Computed values

Ca4ZnO5 (I4/m) by HSE -> calculated band gap 4.81 eV